Simulation summary

compound  system  theory  remark  result
amorphous In-Zn oxide (In:Zn = 1:3)  Zn atom (bonded to 3 O; to 4 O without the defect; 2.25 Å from the defect) at an O vacancy holding one H (charge -1; as H on metal; the missing O was bonded to 3 In and 1 Zn; nearest metals In at 1.7 Å, Zn at 2.0 Å, Zn at 2.2 Å, Zn at 2.7 Å and Zn at 3.0 Å)  DFT-r2SCAN  such values missed their lab check; a learned potential made the glass; it may ionize in a larger cell; metals trap two of the electrons, and in HSE06 such forms are almost never as stable as charge +1  C_Q(⁶⁷Zn) 46.3 MHz; EFG asymmetry parameter η 0.66
gas-phase DI channel e⁻ + SiFClBr → 2e⁻ + SiFBr⁺ + Cl  -  ωB97M-V//ωB97X-D3(BJ)  not checked against measurements  0 K thermochemical threshold energy 12.52 eV